Calculated properties

- Bi2 Po3 (space group R$\bar{3}$m, #166), ultrathin sheet, 2 layers: TASK electron affinity (EA) 4.01 eV
- (100) Cu1 Sb2 Y1 surface (space group P4/nmm, #129), 4.3 Å film: rev-vdW-DF2 (remark: doubtful) work function 4.43 eV
- (110) Cr1 Ga6 La2 surface (space group Fm$\bar{3}$m, #225), 6.3 Å film: DFT-r2SCAN (remark: not the ground state) average nearest-neighbor distance ⟨d$_{NN}$⟩ 2.710 Å, height difference between the highest and lowest nuclei in the film 5.819 Å, shortest nearest-neighbor distance 2.504 Å
- Au1 Cu1 Pd4, thin film exposing the (110) face, about 12 Å thick, with Cd for the outermost Au: AM05 average DOS within approximately ±0.2 eV of the Fermi level 1.215 states/eV per atom
- Mn1 O6 Sr1 Te1 (space group P312, #149): DFT-PBEsol total magnetic moment per atom 0.33 μ_B/atom
- (10$\bar{1}$0) Ge3 Ru1 Sr1 surface (space group P6$_{3}$/mmc, #194), 10.6 Å film: DFT-HSE06 (remark: doubtful: it includes the strain energy of another functional's geometry) surface formation energy 1.20 J m-2
- Fr2 H4 Ni1 (space group I4/mmm, #139): DD-r²SCANH calculated band gap E$_{g}$ 3.85 eV
- Y$_{2}$Mo$_{2}$O$_{7}$ pyrochlore: PBEsol+DMFT largest long-lived d-shell local moment in the paramagnetic state 1.671 μB, largest equal-time local magnetic moment of any d shell 2.147 μB
- (11$\bar{2}$0) Na1 S1 Se1 Y1 surface (space group R3m, #160), 6.0 Å film: DFT (LDA) calculated direct band gap 1.393 eV
- Mg1 Se2 Zn1 (space group Pmn2$_{1}$, #31): DFT (LDA) m$_{e}$* 0.13 m0
- Cu3AuAg2In4Sn2 (space group Fmm2): PET-OMAD-S (machine-learned potential) transverse acoustic velocity v$_{T}$ in polycrystalline form 1.466 km/s, Debye temperature from elastic constants 180.6 K
- (110) rock-salt PbS surface, 12.5 Å film: DFT-r2SCAN electron affinity (EA) 3.25 eV; vs lab value: PbS (Fm-3m): electron affinity 4.6 eV (300 K)
- C1 Ge6 Si7 (space group R3, #146), neutral oxygen interstitial, 28-atom cell: DFT-HSE06 (remark: doubtful) calculated largest energy gap near the Fermi level 1.168 eV
- (100) F2 O1 Sb2 Sr2 Zr2 surface (space group I4/mmm, #139), 8.6 Å film: BLYP average DOS within approximately ±0.2 eV of the Fermi level 0.259 states/eV per atom
- Ca5Ir3O12 (space group P-62m), Li substituting for Ca (6-fold site), 1 in 10: DFT-HSE06 average DOS within approximately ±0.4 eV of the Fermi level 0.280 states/eV per atom
- In1 P1 S3 Se1 (space group P1, #1): DFT-PBEsol B$_{0}$ 20 GPa
- Sn2AsTe (space group R-3m): v2-sregTM average DOS within approximately ±0.2 eV of the Fermi level 0.571 states/eV per atom, average Fermi velocity 6.824 10⁵ m/s
- I1 Se2 Tl5 (space group I4/mcm, #140), neutral vacant selenium site, 32-atom cell: TASK calculated largest energy gap near the Fermi level 1.133 eV, calculated HOMO-LUMO energy gap ΔE$_{HL}$ 0.409 eV
- MnCoO4 (space group C2/m), sheet, 3 layers: optB86b-vdW (remark: doubtful) average DOS within approximately ±0.2 eV of the Fermi level 0.464 states/eV per atom, spin polarization around the Fermi energy 94.70 %, maximum local spin moment 2.642 μB
- (101) Ga4 Mn2 Sc1 surface (space group I4/mmm, #139), 11.9 Å film: SOGGA average DOS within approximately ±0.2 eV of the Fermi level 0.786 states/eV per atom, spin polarization around the Fermi energy -20.50 %, maximum local spin moment 3.445 μB
- (010) Mo3 Nb1 W2 surface (space group Cmmm, #65), 14.2 Å film: DFT-r2SCAN calculated band gap E$_{g}$ 0.00 eV
- Cr12FeRu2 (space group I4/m): TM total magnetic moment per atom 0.16 μ_B/atom
- behoite (BeH$_{2}$O$_{2}$): DFT-r2SCAN calculated largest energy gap near the Fermi level 6.211 eV, calculated HOMO-LUMO energy gap ΔE$_{HL}$ 6.211 eV
- Nb5 Ru3 (space group P4/mmm, #123): DFT-r2SCAN average DOS within approximately ±0.4 eV of the Fermi level 1.074 states/eV per atom
- F2 Nb1 S2 (space group P$\bar{1}$, #2), neutral sulfur interstitial, 30-atom cell, from the pure elements: rVV10 formation energy 1.64 eV
- B1 F5 Zn1 (space group C2/c, #15), gold-for-zinc substitution, 1 in 4: DFT-r2SCAN net μ$_{spin}$ per cell 1 μB, maximum local spin moment 0.579 μB
- (11$\bar{2}$0) C3 Ca3 Se1 surface (space group P$\bar{6}$m2, #187), 10.1 Å film: sX-LDA ionisation energy 3.51 eV
- C2 Cr1 N4 Ti5 (space group P1, #1), neutral vacant carbon site (next to 2 Cr and 4 Ti), 24-atom cell, from the pure elements: DFT-HSE06 (remark: doubtful: it includes the strain energy of another functional's geometry) formation energy 0.95 eV
- VSnS4 (space group P21/c), neutral S vacancy (next to 1 S and 1 V), 24-atom cell, from the pure elements: DFT-PBEsol formation energy 0.15 eV
- Cr1 Rh1 Ti2 (space group P4/mmm, #123): vdW-DF3-opt1 average DOS within approximately ±0.4 eV of the Fermi level 0.831 states/eV per atom
- MnP-type PdSi (space group Pnma, #62), indium-for-palladium substitution, 1 in 16: DFT-HSE06 average DOS within approximately ±0.4 eV of the Fermi level 0.260 states/eV per atom
- Ir1 Rh3, thin film exposing the (111) face, about 11 Å thick, with Co for the outermost Ir: DFT-PBEsol average DOS within approximately ±0.2 eV of the Fermi level 1.522 states/eV per atom, spin polarization around the Fermi energy -10.71 %, maximum local spin moment 1.986 μB